With MS1, we obtain for the (112̄0) face of MnRhAs (P6₃mc) (8.1 Å thick) a work function of 4.6 eV.